Calculated properties

Calculations on the bond scission of adsorbed CCH2CH2C that gives CCH2CHC* and H* on ruthenium (0001) with r2SCAN+rVV10//rev-vdW-DF2 (remark: not checked against measurements) yield a reaction energy (each species adsorbed separately) of -0.31 eV.
Calculations on the reaction Mo(PhEt)2 → C16H19Mo* + H* (by C-H scission, with the H going to the surface's N; Mo(PhEt)2 = bis(ethylbenzene)molybdenum) on bare TiN(100) (1.16 nm² cell) with optB88-vdW//r2SCAN+rVV10 (remark: not checked against measurements; a structure isn't fully relaxed) yield a reaction energy (from the separated reactants to the adsorbed products) of -0.34 eV.